Relaxed structures from a DFT study of W on Si's site in SiC (F-43m)

They can include metastable forms and reference structures, such as a clean host or a free molecule. Learned potentials proposed many of the starting structures, and made any amorphous part.

A periodic cell (C108Si107W, charge +1, net moment 1 μB), relaxed in HSE06:
216
Lattice="0 13.0701 0 -13.0701 0 0 0 0 13.0701" pbc="T T T"
Si -8.708 0 -0.001
Si -4.363 0 -0.001
W 0 0 -0.001
Si -6.535 2.18 -0.001
Si -2.216 2.219 0.014
Si -4.368 4.368 0.001
Si 0 4.366 -0.001
Si -10.889 6.535 -0.001
Si -6.535 6.535 -0.001
Si -2.182 6.535 -0.001
Si -8.703 8.701 0.001
Si 0 8.704 -0.001
Si -10.854 10.851 0.014
Si -6.535 10.889 -0.001
C -7.624 1.09 1.089
C -3.27 1.09 1.09
C -11.934 1.169 1.136
C -9.787 3.286 1.091
C -5.447 3.269 1.089
C -1.094 3.279 1.094
C -11.98 5.447 1.089
C -7.62 5.449 1.09
C -3.272 5.45 1.09
C -9.799 7.62 1.09
C -5.451 7.621 1.09
C -1.09 7.622 1.089
C -11.976 9.791 1.094
C -7.623 9.801 1.089
C -3.283 9.784 1.091
C -1.137 11.901 1.136
C -9.8 11.98 1.09
C -5.446 11.98 1.089
Si -6.535 0 2.179
Si -2.203 0.01 2.203
Si -8.707 2.183 2.179
Si -4.364 2.183 2.184
Si -0.015 2.219 2.215
Si -10.888 4.367 2.182
Si -6.535 4.359 2.18
Si -2.186 4.369 2.185
Si -8.709 6.534 2.181
Si -4.361 6.536 2.181
Si 0 6.535 2.181
Si -10.884 8.701 2.185
Si -6.535 8.711 2.18
Si -2.182 8.703 2.182
Si -13.055 10.851 2.215
Si -8.706 10.886 2.184
Si -4.363 10.886 2.179
Si -10.867 13.06 2.203
C -9.797 1.094 3.273
C -5.447 1.089 3.268
C -1.091 1.09 3.269
C -11.978 3.286 3.282
C -7.623 3.269 3.269
C -3.269 3.269 3.269
C -9.799 5.447 3.27
C -5.447 5.446 3.269
C -1.091 5.45 3.271
C -11.979 7.62 3.271
C -7.623 7.624 3.269
C -3.271 7.622 3.27
C -9.801 9.801 3.269
C -5.447 9.801 3.269
C -1.092 9.784 3.282
C -11.979 11.98 3.269
C -7.623 11.981 3.268
C -3.274 11.975 3.273
Si -8.707 -0.001 4.362
Si -4.363 0.001 4.362
Si 0 0 4.362
Si -10.891 2.183 4.363
Si -6.535 2.18 4.358
Si -2.185 2.183 4.364
Si -8.711 4.358 4.358
Si -4.36 4.359 4.359
Si -0.002 4.369 4.367
Si -10.889 6.534 4.36
Si -6.535 6.535 4.358
Si -2.182 6.536 4.36
Si -13.068 8.701 4.367
Si -8.711 8.711 4.359
Si -4.359 8.712 4.358
Si -10.886 10.886 4.364
Si -6.535 10.89 4.358
Si -2.179 10.886 4.363
C -11.981 1.09 5.445
C -7.623 1.09 5.447
C -3.269 1.089 5.447
C -9.801 3.269 5.447
C -5.447 3.268 5.446
C -1.09 3.269 5.447
C -11.979 5.449 5.45
C -7.624 5.446 5.446
C -3.269 5.446 5.446
C -9.801 7.624 5.446
C -5.447 7.624 5.446
C -1.091 7.621 5.45
C -11.98 9.801 5.447
C -7.624 9.802 5.446
C -3.27 9.801 5.447
C -9.801 11.981 5.447
C -5.447 11.98 5.447
C -1.089 11.98 5.445
Si -10.89 0 6.534
Si -6.535 0 6.534
Si -2.18 0 6.534
Si -8.711 2.18 6.534
Si -4.359 2.18 6.535
Si 0 2.18 6.534
Si -10.889 4.359 6.535
Si -6.535 4.357 6.534
Si -2.181 4.359 6.534
Si -8.711 6.535 6.534
Si -4.359 6.535 6.534
Si 0 6.535 6.534
Si -10.889 8.711 6.534
Si -6.535 8.712 6.534
Si -2.181 8.711 6.535
Si -8.711 10.89 6.535
Si -4.359 10.89 6.534
Si 0 10.889 6.534
C -9.801 1.089 7.622
C -5.447 1.09 7.622
C -1.089 1.09 7.624
C -11.98 3.269 7.622
C -7.624 3.268 7.623
C -3.27 3.269 7.622
C -9.801 5.446 7.623
C -5.447 5.446 7.623
C -1.091 5.449 7.619
C -11.979 7.621 7.619
C -7.624 7.624 7.623
C -3.269 7.624 7.623
C -9.801 9.801 7.622
C -5.447 9.802 7.623
C -1.09 9.801 7.622
C -11.981 11.98 7.624
C -7.623 11.98 7.622
C -3.269 11.981 7.622
Si -8.707 0.001 8.707
Si -4.363 -0.001 8.707
Si 0 0 8.707
Si -10.886 2.183 8.705
Si -6.535 2.18 8.71
Si -2.179 2.183 8.706
Si -13.068 4.369 8.702
Si -8.711 4.359 8.71
Si -4.359 4.358 8.711
Si -10.889 6.536 8.708
Si -6.535 6.535 8.711
Si -2.182 6.534 8.708
Si -8.711 8.712 8.711
Si -4.36 8.711 8.71
Si -0.002 8.701 8.702
Si -10.891 10.886 8.706
Si -6.535 10.89 8.71
Si -2.185 10.886 8.705
C -11.979 1.09 9.799
C -7.623 1.089 9.8
C -3.274 1.094 9.796
C -9.801 3.269 9.8
C -5.447 3.269 9.8
C -1.092 3.286 9.787
C -11.979 5.45 9.798
C -7.623 5.446 9.8
C -3.271 5.447 9.799
C -9.799 7.622 9.799
C -5.447 7.624 9.8
C -1.091 7.62 9.798
C -11.978 9.784 9.787
C -7.623 9.801 9.8
C -3.269 9.801 9.8
C -9.797 11.975 9.796
C -5.447 11.981 9.8
C -1.091 11.98 9.799
Si -10.867 0.01 10.866
Si -6.535 0 10.89
Si -13.055 2.219 10.853
Si -8.706 2.183 10.885
Si -4.363 2.183 10.89
Si -10.884 4.369 10.884
Si -6.535 4.359 10.889
Si -2.182 4.367 10.887
Si -8.709 6.536 10.888
Si -4.361 6.534 10.888
Si 0 6.535 10.888
Si -10.888 8.703 10.887
Si -6.535 8.711 10.889
Si -2.186 8.701 10.884
Si -8.707 10.886 10.89
Si -4.364 10.886 10.885
Si -0.015 10.851 10.853
Si -2.203 13.06 10.866
C -1.137 1.169 11.933
C -11.934 11.901 11.933
C -9.8 1.09 11.979
C -5.446 1.09 11.98
C -11.976 3.279 11.975
C -7.623 3.269 11.98
C -3.283 3.286 11.977
C -9.799 5.45 11.979
C -5.451 5.449 11.979
C -1.09 5.447 11.979
C -11.98 7.622 11.979
C -7.62 7.621 11.979
C -3.272 7.62 11.979
C -9.787 9.784 11.977
C -5.447 9.801 11.98
C -1.094 9.791 11.975
C -7.625 11.98 11.98
C -3.27 11.98 11.979
Si -10.854 2.219 13.055
Si -8.703 4.369 13.067
Si -4.368 8.701 13.067
Si -2.216 10.851 13.055
